Computed values

According to r2SCAN meta-GGA, Ag impurity at the fcc Cu Σ9[1-10](111)/(-1-15) asymmetric tilt grain boundary (area per solute atom of 1.00 nm²) (remark: not checked against measurements) has a solute segregation energy at the as-cleaved fracture surface, no redistribution to more stable sites, relative to a substitutional site in bulk Cu (negative means attraction to the surface) of -0.60 eV.
At the harmonic transition-state theory on r2SCAN+rVV10//rev-vdW-DF2 level, MoO2Br2(a) → MoO2Br(a) + Br(a) on the Mo(110) surface with a preadsorbed hydrogen density of 5.3 atoms/nm² (supercell area of 1.12 nm²) (remark: the same calculation in rev-vdW-DF2 missed its lab check on clean surfaces' barriers; it may split as it lands; may be too fast, as any rise to the separated fragments isn't counted) shows a log10 kf(200 °C) in s⁻¹ of 7.5, a log10 kf(300 °C) in s⁻¹ of 8.4 and a log10 kf(400 °C) in s⁻¹ of 9.0.
At the CCSD(T)//ωB97X-D3(BJ) level, the gas-phase ion-pair formation e⁻ + YCp → Y⁺ + Cp⁻ + e⁻ (remark: not checked against measurements; a ground state's spin is unsure) shows an Eth (thermochemical, 0 K) of 8.56 eV.
According to ωB97M-V/C-PCM//B3LYP-D4, Si–Si bond oxidation by H2O2 in water at a Si(OH)2-Si edge site of the H-capped Si10 cage cluster modeling Si(100) (alternative path (not the lowest found) via multi-step oxidation, 3 extra explicit waters, 1 M etchant) (remark: this method missed its lab check) has a Gibbs free energy barrier at 25 °C (largest rise from the reactants or any preceding minimum) of 92.1 kJ/mol.
According to transition-state theory on optB88-vdW//r2SCAN+rVV10, tricarbonyl(trimethylenemethane)ruthenium adsorbed on a full inhibitor layer of hexanethiol (bound by HexSH → C6H13S* + ½ H2; 5.6 per nm²) on bare TiN(100) (1.78 nm² cell, gas at 10 Pa) (remark: not checked against measurements; its electronic state is in doubt; with estimated vibrations) has a log10(θ) at adsorption-desorption equilibrium for the intact molecule, 250 °C, reactions ignored of -10.6.
According to DFT (PBEsol), Pd_Al-V_Al pair in AlPd (P2_13, No. 198) (remark: the same calculation in r2SCAN missed its lab check on diffusion in compounds) has a diffusion barrier of 1.16 eV and an Ea of diffusion including the defect formation energy, stoichiometric compound at 300 °C of 4.45 eV.
According to r2SCAN+rVV10 on r2SCAN geometries, an added Li atom in a-WO3 (charge state +1, EF at midgap, averaged over the lowest-energy site of each cell) (remark: not checked against measurements; a learned potential made the glass; the glass settled further in some cells) has an E_sol (ref. bulk Li) of -4.61 eV and an E_sol vs. isolated Li atom of -6.23 eV.
According to DD-PBE0 on HSE06 geometries, Li on Zn's site next to interstitial H in InGaZnO4 (P2/m) (Ga and Zn ordered in rows, charge +1, spin 1/2, about C1 symmetry, nucleus: Zn with 4 O at 1.93 to 1.98 Å, 2.53 Å from the atom with the most spin) has a quadrupole coupling constant of ⁶⁷Zn of -7.35 MHz and a local spin population from Voronoi analysis of 0.007 electrons.
According to RPBE//r2SCAN+rVV10, the reaction MoO2Cl2 → MoOCl2* + O* on pristine NiAl(110) (surface cell area 0.92 nm²) (remark: r2SCAN+rVV10 missed its lab check on barriers; a structure isn't fully relaxed; other bonds change too) has a reaction barrier from the adsorbed state of 0.66 eV.
At the DFT (PBEsol) level, the band of the antisymmetric Si-Cl stretch of Cl bonded to Si (one mode per cell) at the reacting site after the step SiH2Cl2(g) → SiHCl2* + H* (at the two atoms of one dimer (bare Si and bare Si)) on clean Si0.5Ge0.5(001)-2×1 (2.5 nm² surface cell) (remark: the product may have lower forms) shows a wave number (harmonic) of 552 1/cm.
At the HSE06 ΔSCF on r2SCAN+rVV10 geometries level, an N atom (in C2H7AlN; bonded to 2 H and Al; accepting an H bond from O) of the adsorbed product of the step O-AlEt2* + NH3 → O-AlEt(NH2)* + C2H6 (earlier: AlEt3 monomer binds at O-H and loses Et as C2H6) on silanol-terminated SiO2 (α-cristobalite, (101) face) with 4.9 single ≡Si–OH sites per nm² (coverage = 0.61/nm2) (remark: not checked against measurements; the product may have lower forms) shows a shift in N 1s core ionisation energy relative to nitrogen attached to 3 H in NH3 gas of -1.62 eV.
According to HSE06 on r2SCAN geometries, an O atom (bonded to 1 In and 2 Ga at 1.82 to 2.18 Å) in a-InGaZnO (In:Ga:Zn = 2:3:1) (sample 2, generated by quenching, no defect introduced) (remark: such values missed their lab check; a learned potential made the glass) has a C_Q(¹⁷O) of 5.33 MHz.
At the scalar-relativistic MP2 level, the isolated neutral Kr–Sr diatomic system (most stable electronic state found, E = 0 for the dissociated atoms) (remark: not checked against measurements) shows an interaction potential at an internuclear distance of 0.7 Å of 688.7 eV, an interaction potential at an internuclear distance of 0.8 Å of 435.2 eV, an interaction potential at an internuclear distance of 0.9 Å of 290.0 eV, an interaction potential at an internuclear distance of 1 Å of 198.8 eV, an interaction potential at an internuclear distance of 1.3 Å of 70.88 eV and an interaction potential at an internuclear distance of 1.4 Å of 50.54 eV.
According to dielectric-dependent range-separated hybrid r2SCAN, substrate-free 1L 2H-MoS2 with one Al adatom has a favored charge state with the Fermi energy at the gap centre of 1 e, a maximum stable charge state of 1 e and a q_min (stable charge states) of 0.00 e.
At the PBEsol + harmonic transition-state theory on rescaled r2SCAN geometries and vibrations level, O migration by the interstitial mechanism in HfN (Fm-3m) (under 1 bar of O2, as if the solution stayed dilute and no compound formed) (remark: not checked against measurements; beyond the dilute limit, so only a formal value) shows a log10 permeability in atoms/(m·s) at 100 °C of -11.4.
According to transition-state theory on rev-vdW-DF2//r2SCAN+rVV10, bis(cyclopentadienyl)dimethylhafnium adsorbed on non-crystalline Si3N4 with 4.3 surface NH2 and 4.3 surface NH per square nanometer (1.16 nm² slab cell, gas phase at 10 Pa) (remark: not checked against measurements; one patch of a glass that a learned potential made; the slab has a lower form) has a log10(θ) at adsorption-desorption equilibrium for the intact molecule, 250 °C, reactions ignored of -7.6.